{"compound": "AgVGe2O6", "space_group": "C2/c, no. 15", "method": "r²SCAN", "total magnetic moment per atom [Bohr magnetons per atom]": 0.20}
{"compound": "Ca5Cr2BiO10", "space_group": "I4/mmm, no. 139", "method": "r²SCAN", "total magnetic moment per atom [Bohr magnetons per atom]": 0.00}
{"compound": "goethite (HFeO2)", "space_group": "Pnma", "method": "PBE0", "total magnetic moment per atom [Bohr magnetons per atom]": 0.00}
{"compound": "FeGa2Al4", "space_group": "Cmcm, no. 63", "method": "GGA-PBE", "total magnetic moment per atom [Bohr magnetons per atom]": 0.00}
{"compound": "Ge2VSbTe5", "space_group": "P3m1, no. 156", "system": "+1.6% biaxial strain in the (0001) plane", "method": "r²SCAN", "total magnetic moment per atom [Bohr magnetons per atom]": 0.24}
{"compound": "FeCo2Cu", "space_group": "P4/mmm", "method": "GGA-PBE", "total magnetic moment per atom [Bohr magnetons per atom]": 1.48}
{"compound": "AuNiF3", "space_group": "R-3, no. 148", "method": "PBE+U", "total magnetic moment per atom [Bohr magnetons per atom]": 0.40}
{"compound": "Nb2TiVO8", "space_group": "Cm", "system": "-0.75% uniaxial strain along [001]", "method": "LDA", "total magnetic moment per atom [Bohr magnetons per atom]": 0.19}
{"compound": "VSe2", "system": "sheet", "method": "r²SCAN", "total magnetic moment per atom [Bohr magnetons per atom]": 0.36}
{"compound": "TiTaN2O", "space_group": "Fmmm, no. 69", "method": "optB88-vdW", "total magnetic moment per atom [Bohr magnetons per atom]": 0.20}
{"compound": "K3Mn2O4", "space_group": "Fddd", "method": "PBE+U", "total magnetic moment per atom [Bohr magnetons per atom]": 1.00}
{"compound": "CrCo2Al", "space_group": "Fm-3m", "system": "+2.4% biaxial strain in the (001) plane, other dimensions held", "method": "GGA-PBEsol", "total magnetic moment per atom [Bohr magnetons per atom]": 0.75, "lab value": "unstrained CrCo2Al (Fm-3m): saturation moment per atom 0.388 μB"}
{"compound": "Co3Ir", "space_group": "Pmm2", "method": "revPBE", "total magnetic moment per atom [Bohr magnetons per atom]": 1.29}
{"compound": "CrSiTe3 (chromium silicon telluride)", "system": "sheet, +1% biaxial strain in its plane", "method": "HSE", "total magnetic moment per atom [Bohr magnetons per atom]": 0.60}
{"compound": "Ge2VSbSe5", "space_group": "P3m1", "method": "LDA (VWN)", "total magnetic moment per atom [Bohr magnetons per atom]": 0.22}
{"compound": "CoNi2Cu", "space_group": "P2/m, no. 10", "method": "LAK", "total magnetic moment per atom [Bohr magnetons per atom]": 0.82}
{"compound": "TaCo2", "space_group": "Fd-3m, no. 227", "method": "r²SCAN", "total magnetic moment per atom [Bohr magnetons per atom]": 1.04}
{"compound": "FeCoSb4", "space_group": "P2/m, no. 10", "method": "r²SCAN", "total magnetic moment per atom [Bohr magnetons per atom]": 0.17}
{"compound": "B2 CoFe", "method": "TPSS", "total magnetic moment per atom [Bohr magnetons per atom]": 2.27, "lab value": "saturation moment per atom 2.5 μB (0 K)"}
{"compound": "HfMoZr2Te8", "system": "sheet", "method": "r²SCAN", "total magnetic moment per atom [Bohr magnetons per atom]": 0.22}
{"compound": "Fe2Ni2O", "space_group": "Cmmm, no. 65", "system": "-0.75% uniaxial strain along [001]", "method": "GGA-PBEsol", "total magnetic moment per atom [Bohr magnetons per atom]": 1.49}
{"compound": "CuCrO2 (cuprous chromite)", "space_group": "C2/m, no. 12", "system": "at 10 GPa", "method": "RPBE", "total magnetic moment per atom [Bohr magnetons per atom]": 0.00}
{"compound": "SrFeO2", "space_group": "P4/mmm, no. 123", "system": "+2.4% biaxial strain in the (001) plane", "method": "r²SCAN", "total magnetic moment per atom [Bohr magnetons per atom]": 0.91}
{"compound": "LaFeO3", "space_group": "Pm-3m", "system": "at 20 GPa", "method": "r²SCAN", "total magnetic moment per atom [Bohr magnetons per atom]": 0.63, "lab value": "LaFeO3 (orthorhombic perovskite, Pnma) at ambient pressure: saturation moment per atom 0.0088 μB (single crystal, in a saturating field, weak ferromagnetic moment of canted antiferromagnet, bulk)"}